At the r²SCAN level, Al1 Ga1 La2 O6 [R-3] shows an atomic volume of 11.3 Å3/atom.

According to r²SCAN, Ga_Si (site 7 of 8) in ordered Si0.5Ge0.5 [P21] (substituted fraction x = 1/16) has a substitutional energy of 0.32 eV.